With DFT (PBE), we obtain for ZrNb3O8 (space group Cm) (remark: doubtful: the result may have an error that comes from the set-up or the analysis) an avg. 1NN shell distance (Nb site) of 2.023 Å. With DFT (LDA), we obtain for GaBPSb (space group P3m1) (-0.8% biaxial strain in the (10-10) plane) a c of 6.174 Å, a mass density of 5.269 g/cm3, a mean nearest-neighbor separation of 2.125 Å, a shortest Sb–neighbor distance in the first coordination shell of 2.273 Å, a longest Sb–X distance (X = first-shell neighbor) of 2.281 Å and a strain along the (10-10) plane normal of 0.327 %. Calculations on Al2PSb (space group P4/mmm) (at 6 GPa) with DFT (PBEsol) yield a D(E) averaged from about 0.2 eV below to about 0.2 eV above E_F of 0.471 states/eV per atom. Calculations on Al2PAs (space group R3m) with MACE-MPA-0 (machine-learned potential) yield a volume per atom of 21.9 Å³/atom.